DFT results

With PBEsol, we obtain for rhombohedral MgGeN2 in R3m (+0.75% biaxial strain in the (0001) plane) (remark: doubtful) a shortest Ge nearest-neighbour distance of 1.761 Å and a longest Ge bond length in the first coordination shell of 1.761 Å.